Within r2SCAN meta-GGA, Y2ZrPt2 in #127 is found to have a minimum Zr–Pt interatomic distance of 2.73 Å and a minimum Y–Pt interatomic distance of 2.96 Å.

Within r2SCAN meta-GGA, YIn8 in I4/mmm is found to have a closest In–In contact distance of 3.23 Å and a minimum Y–In interatomic distance of 3.33 Å.